the gas-phase reaction HfCp2Cl2 + NH3 → HfCp2Cl(NH2) + HCl was studied in ωB97M(2)//PBE0-D3(BJ) (remark: not checked against measurements), where its ΔH_rxn at 298 K equals 92.3 kJ/mol. Cu(hfac)2 adsorbed on Al-terminated θ-CuAl2(001) precovered with 0.5 hfac per nm² (1.83 nm² cell, hfac: hexafluoroacetylacetonate) was studied in rev-vdW-DF2 (remark: an adsorbed state may be short-lived; it may split as it lands), where its maximum O–C bond distance in the adsorbate equals 1.49 Å, its max. C-C bond length (adsorbate) equals 1.53 Å and its maximum C–F bond distance in the adsorbate equals 1.41 Å. A C atom (in C6H15O3Si; bonded to 3 H and C; 2.7 Å above the adsorbate-free surface's top heavy atom) of reacted Si(OEt)4 (split into C6H15O3Si (on Ir and O) and C2H5O (on Ir)) on Ir(111) with one fcc-bound O atom per four top-layer Ir atoms (2×2 periodicity) (coverage 0.98 per nm²) was studied in RPBE ΔSCF on r²SCAN+rVV10 geometries (remark: not checked against measurements; other products may be lower), where its core-level C 1s binding-energy shift (relative to C bonded to 3 H and C in gaseous Si(OEt)4, after adding the adsorbate-free surface's work function) equals -0.71 eV. Within a mean-field microkinetic model on RPBE//rev-vdW-DF2 (worse than guessing on published processes), thermal-mode ALD of CoSi, step 1 CoH(PF3)4, step 2 SiH3Cl, on the CoSi(100) growth surface with both Co and Si in the terminating layer (doses: 10 Pa for 2 s then 100 Pa for 10 s, with 5 s purges) (remark: this model missed its lab check; growth from the precursor alone may be false; no growth of CoSi; that may be false, as this functional puts deposition too far uphill) is found to have a net growth per cycle (GPC) of Co at 400 °C of 0.00 atoms/nm² and a net growth per cycle (GPC) of Si at 400 °C of 0.00 atoms/nm². a Pca2_1 HfO2 (101) slab in vacuum (8 cation layers) (polar axis c, 1×2 cell, with 3 × (F⁻ added on the positive face and O replaced by F on the negative face) per 73 Å² cell) was studied in r²SCAN+rVV10 (remark: not checked against measurements), where its interlayer spacing between cation layers 1 and 2 (numbered from the positively polarized surface) equals 1.654 Å, its interlayer spacing between cation layers 2 and 3 (numbered from the positively polarized surface) equals 1.851 Å, its interlayer spacing between cation layers 3 and 4 (numbered from the positively polarized surface) equals 1.745 Å, its interlayer spacing between cation layers 4 and 5 (numbered from the positively polarized surface) equals 1.845 Å, its interlayer spacing between cation layers 5 and 6 (numbered from the positively polarized surface) equals 1.783 Å and its interlayer spacing between cation layers 6 and 7 (numbered from the positively polarized surface) equals 1.848 Å. A titanium substitutional on magnesium in magnesium oxide was studied in HSE06 (remark: this method missed its lab check on levels), where its photoluminescence linewidth at 300 K for recombination of a conduction-band electron with the defect in charge state +2 equals 0.81 eV. An O atom (neighbours Ga at 1.88 Å (which has 5 O), Ga at 1.89 Å (5 O), Ga at 2.02 Å (5 O); H at 2.18 Å; 2.18 Å from the defect) at interstitial H (charge 0; as H on metal; nearest metals Zn at 2.0 Å, Ga at 2.1 Å, Ga at 2.6 Å, Ga at 2.9 Å and Ga at 3.2 Å) in amorphous In-Ga-Zn oxide (In:Ga:Zn = 1:4:1) was studied in LAK on r²SCAN geometries (remark: a learned potential made the glass; this form is never the stable one in HSE06), where its s contribution to the local spin moment in the PAW sphere equals 0.006 electrons and its l = 1 projected spin population in the atom's PAW augmentation sphere equals 0.122 electrons. Within HISS, near-interfacial oxygen vacancy in the Al2O3/Al0.25Ga0.75N(0001) system (1.1 Å into the amorphous Al2O3 from interface 1, the Ga face, (0001), of Al0.25Ga0.75N against Al2O3, total charge +1, reaction: H in the O vacancy → the vacancy + H on a nearby anion) (remark: one path at one site in one model; the products have a lower arrangement; no saddle lies above both ends; not checked against measurements) is found to have an activation energy of the reverse reaction of 0.00 eV. Within HSE06, m-phase Hf0.5Zr0.5O2 (P21/c), uncompensated V_O site fraction 4.69% (stress-free, one quasi-random Hf16Zr16O61 cell) (remark: not checked against measurements) is found to have a shortest axis of the pseudocubic unit cell of 5.132 Å, a pseudocubic lattice parameter bpc, with apc ≤ bpc ≤ cpc of 5.188 Å and a largest of the three pseudocubic cell lengths of 5.288 Å. A Zn atom (neighbours O at 1.91, 2.04 and 2.04 Å; H at 1.71 Å; nearest metal Zn at 2.78 Å; 1.71 Å from the defect) at an O vacancy holding two H (charge +2; as one H on metal and a hydroxyl; the missing O was bonded to 1 In, 1 Ga and 2 Zn; nearest metals Zn at 1.8 Å, Zn at 2.0 Å, Ga at 2.2 Å, In at 2.9 Å and Zn at 3.3 Å) in amorphous InGaZnO_x (In/Ga/Zn molar ratio 2/1/2) was studied in HSE06 ΔSCF on r²SCAN geometries (remark: not checked against measurements; a learned potential made the glass; without the cell's charged background, about 0.2 eV higher per unit of positive charge), where its core-electron binding energy shift ΔCEBE of Zn 2p from the Zn mean in the defect-free film equals 0.49 eV. The reaction [C4H9O3P]H* + Ru(EtCp)2 → [C4H9O3P]Ru(EtCp)* + EtCpH (Ru(EtCp)2 = bis(ethylcyclopentadienyl)ruthenium) at a full inhibitor layer of butylphosphonic acid (bound by BuPO3H2 + H* → PC4H10O3* + H2; 5.1 per nm²), less one molecule per cell, on Si(100)-(2×1), with one H on each dimer atom (1.18 nm² cell) was studied in rev-vdW-DF2//r²SCAN+rVV10 (remark: not checked against measurements; a higher saddle may lie on the way), where its energy of the transition state with respect to the separated reactants equals 3.42 eV and its activation energy Ea referenced to the adsorbed state equals 4.09 eV. Within HSE06 on r²SCAN geometries, a Zn atom (bonded to 5 O; to 4 O without the defect; 3.72 Å from the defect) at an O vacancy holding one H (charge -1; as H on metal; the missing O was bonded to 4 In; nearest metals In at 1.7 Å, In at 2.2 Å, In at 2.3 Å, In at 2.6 Å and In at 3.7 Å) in amorphous InGaZnO_x (In/Ga/Zn molar ratio 5/1/6) (remark: such values missed their lab check; a learned potential made the glass; it may ionize in a larger cell; metals trap two of the electrons, and in HSE06 such forms are almost never as stable as charge +1) is found to have an electric quadrupole interaction constant C_Q(⁶⁷Zn) of -26.7 MHz. Within LC-ωPBE-D3(BJ)/SMD//B3LYP-D4, Si-Si bond breaking by HO2⁻ in water via the O-O-preserving pathway for silicon modeled as a SiH2(SiH3)-SiH3 cluster (3 further explicit waters, etchant at 1 mol/L, associative path) (remark: this method missed its lab check; in ωB97M-V/SMD it lies below a neighboring minimum, so is no barrier from that side) is found to have a relative Gibbs energy of the third transition state (hydrogen transfer, 25 °C, separated reactants = 0) of 69.4 kJ/mol. SiI2N(CH3)2* dissociation to N(CH3)2* and SiI2* on the silicon-terminated (021) surface of C49-phase TiSi2 (a < c < b setting) was studied in harmonic transition-state theory on rev-vdW-DF2 (remark: this method missed its lab check on barriers; the saddle has no imaginary mode on a rigid slab; further bonds break past the saddle), where its log10 of the forward rate coefficient in s⁻¹ at 200 °C equals 9.1, its log10 of the forward rate coefficient in s⁻¹ at 300 °C equals 9.8 and its log10 of the forward rate coefficient in s⁻¹ at 400 °C equals 10.3. Within HSE06, H interstitial in amorphous In-Ga-Zn-O (In:Ga:Zn = 1:3:2) (mean over samples, Fermi level at the conduction band minimum, against ½H2) (remark: a learned potential made the glass; the activation energy is too high, to judge by measurements) is found to have a combined formation (lowest) and long-range migration energy, E_f + Eb, in the +1 charge state of 0.66 eV. a neutral Ca atom interacting with a neutral Y atom in vacuum (lowest electronic state found, head-on collision, by centre-of-mass energy) was studied in scalar-relativistic CCSD(T) (remark: not checked against measurements; less sure, as one determinant describes the pair poorly), where its distance of closest approach r0 at E = 1 eV equals 2.587 Å and its distance of closest approach r0 at E = 3 eV equals 2.191 Å. Within r²SCAN+rVV10, a free-standing (100) slab of antipolar orthorhombic (Pbca) Hf0.5Zr0.5O2 with 2 cation layers (indexed on a 10.0 × 5.2 × 5.1 Å cell, Hf and Zr in alternate planes, bare) (remark: not checked against measurements) is found to have an effective coordination number in cation layer 1 from the surface, averaged over both faces of 5.3. Within ωB97M-V/C-PCM//B3LYP-D4, Ta–O bond cleavage in TaO(OH)2-OTaO(OH)2 (Ta2O5 cluster model) by two HF molecules in aqueous solution (3 further explicit waters, etchant at 1 mol/L, its parts already together, a path on which the metal first binds the new group) (remark: this method missed its lab check; includes the metal's uptake of water; the metal may hold too few waters; forms with a further bridge, which can be much lower, were left out) is found to have a Gibbs energy ΔG of the 2-fold H-transfer transition state TS4 referenced to the separate reactants at 25 °C of -133.5 kJ/mol, a Gibbs energy of the fourth intermediate relative to the separated reactants (with the bond whole and a new group other than water on the metal, 25 °C) of -201.2 kJ/mol, a G_rel of the fifth TS (2 H transfers) at 25 °C, referenced to the free reactants of -142.5 kJ/mol, a Gibbs energy of the fifth intermediate relative to the separated reactants (with the bond whole and a new group other than water on the metal, 25 °C) of -144.3 kJ/mol and a ΔG(separated reactants → product complex) at 25 °C of -196.3 kJ/mol. Within scalar-relativistic Hartree-Fock, a neutral Ir atom interacting with a neutral Pb atom in vacuum (lowest electronic state found, head-on collision, by centre-of-mass energy) (remark: not checked against measurements; lacks spin-orbit coupling, which matters here) is found to have a distance of closest approach r0 at E = 1 eV of 2.200 Å, a distance of closest approach r0 at E = 3 eV of 2.062 Å, a distance of closest approach r0 at E = 10 eV of 1.849 Å, a distance of closest approach r0 at E = 30 eV of 1.603 Å and a distance of closest approach r0 at E = 100 eV of 1.315 Å. Rhodium in an interstitial position in 4H-silicon carbide (in its lowest form at each charge) was studied in r²SCAN (remark: the spin is unsure; not checked against measurements), where its lowest eigenvalue of the elastic dipole tensor in charge state +1, with the Fermi level at the VBM (positive for lattice expansion) equals 15.3 eV, its elastic dipole tensor, middle principal component, q = +1, EF at VBM, positive if the defect expands the lattice equals 24.7 eV and its P_max(q = +1, EF = E_VBM), largest eigenvalue of the elastic dipole tensor (positive = expansion) equals 24.7 eV. Fluorine in an interstitial position in copper [Fm-3m, No. 225] was studied in RPBE (remark: not checked against measurements), where its relative formation energy of F (most stable site = 0) equals 0.86 eV. Within HSE06, V_O near the a-HfO2/a-SiO2 interface (2.7 Å into the amorphous HfO2 from interface 1, at a site bonded to 3 Hf) (remark: one site in one model; not converged with the cell's size; this method missed its lab check; includes rebonding) is found to have a charge transition level above the a-HfO2 VBM for +1 → 0, at the fixed geometry of the initial charge state of 5.29 eV, a structural relaxation energy after vertical charging, q = +1 to q = 0 of 0.92 eV, a charge transition level above the a-HfO2 VBM for 0 → +1, at the fixed geometry of the initial charge state of 3.06 eV, a structural relaxation energy after vertical charging, q = 0 to q = +1 of 1.31 eV and a ΔQ (+1/0) of 17.9 amu^½ Å. Within r²SCAN+rVV10, AlEt3 adsorbed on bare InP(110) (coverage 0.68 per nm², intact) is found to have a net Bader charge of the adsorbate of 0.07 e and a shift in the local vacuum level above the surface upon adsorption of -0.04 eV. Within r²SCAN ΔSCF on r²SCAN+rVV10 geometries, a P atom (bonded to 3 O) of gaseous trimethoxyphosphine (P(OMe)3) (isolated molecule) is found to have a P 2p3/2 XPS binding energy on the vacuum scale with single-line experimental calibration of 138.21 eV, a ΔBE(P 2p3/2) vs. gas-phase PH3 (reference P bonded to 3 H) of 1.17 eV, a P 2p3/2 binding-energy shift excluding final-state relaxation, relative to P coordinated to 3 H in gaseous PH3 of 1.56 eV and a P 2p3/2 BE shift due to final-state effects, referenced to P with 3 bonded H neighbors in PH3 vapor of -0.39 eV. Within unimolecular rate theory on ωB97M(2)//PBE0-D3(BJ), gaseous NH3 (10 Pa in 100 Pa of N2) (remark: the same calculation in ωB97M-V missed its lab check on main-group rates) is found to have a log10 of the upper limit to the total single-step unimolecular decomposition rate in s⁻¹ at 100 °C of -51.6, a log10 of the upper limit to the total single-step unimolecular decomposition rate in s⁻¹ at 200 °C of -38.4, a log10 of the upper limit to the total single-step unimolecular decomposition rate in s⁻¹ at 300 °C of -29.8 and a log10 of the upper limit to the total single-step unimolecular decomposition rate in s⁻¹ at 400 °C of -23.8. the gas-phase dissociative ionization e⁻ + MoCl3(OtBu) → MoCl3⁺ + OtBu + 2 e⁻ was studied in ωB97M-V//ωB97X-D3(BJ) (remark: not checked against measurements), where its thermochemical threshold at 0 K equals 12.52 eV. Within r²SCAN+rVV10, the reaction Ge-H* + SiH2Cl2 → Ge-Cl* + SiH3Cl on (2×1)-reconstructed Si0.5Ge0.5(100) with each dimer atom capped by one H (1.22 nm² cell) (remark: not checked against measurements; one random arrangement of the alloy) is found to have a reaction energy to the adsorbed products, relative to the separated reactants of -0.08 eV, a reaction energy from the separated reactants to the separated products of 0.18 eV and a desorption energy E_des of the gas-phase product of 0.25 eV. The reaction HfCp(NMe2)3 → Hf(C5H5)(NMe2)2* + NMe2* (HfCp(NMe2)3 = (cyclopentadienyl)tris(dimethylamido)hafnium) on amorphous TiO2 surface bearing 4.1 OH groups per nm² (1.46 nm² cell) was studied in rev-vdW-DF2//r²SCAN+rVV10 (remark: not checked against measurements; one patch of a glass that a learned potential made), where its reaction energy to the adsorbed products, relative to the separated reactants equals -1.71 eV. An O atom (bonded to 1 In, 1 Ga and 1 Zn at 1.84 to 2.20 Å) in amorphous InGaZnO_x (In/Ga/Zn molar ratio 3/1/1) (defect-free, quenched sample 3) was studied in r²SCAN with semicore states (remark: such values missed their lab check; a learned potential made the glass), where its ¹⁷O quadrupole coupling C_Q (eQV_zz/h) equals -3.15 MHz. Within r²SCAN+rVV10, CaTiO3 perovskite containing 1 titanium vacancy and 2 oxygen vacancies per 8 formula units (lowest arrangement found, stress-free) (remark: not checked against measurements) is found to have an energy relative to 0.875 perovskite CaTiO3 + 0.125 rock-salt CaO of 452.2 meV per formula unit. Within LDA, perovskite NaTaO3 ((001) film at -1% biaxial strain, space group Pnma, pseudocubic axes a ≤ b, single domain at 0 K and fixed strain) (remark: the same calculation in r2SCAN+rVV10 missed its lab check; the soft mode is very sensitive to the pseudopotentials) is found to have an isotropic average of the static dielectric tensor of 113, a static dielectric constant εs normal to the film plane of 171, a total (electronic + ionic) dielectric constant along a of 83.6, a static permittivity in the b direction of 83.6 and a static dielectric tensor component εcc of 171. Within r²SCAN on HSE06 geometries, a zirconium substitutional on silicon in beta-silicon nitride (charge -1, spin 1/2, about Cs symmetry, nucleus: Si with 4 N at 1.72 to 1.76 Å, 3.58 Å from the atom with the most spin, mean of 2 alike) (remark: the isotropic part lacks core polarization) is found to have a ²⁹Si a_iso of -5.76 MHz and a ²⁹Si dipolar hyperfine coupling T (A∥ = a_iso + 2T) of -0.49 MHz.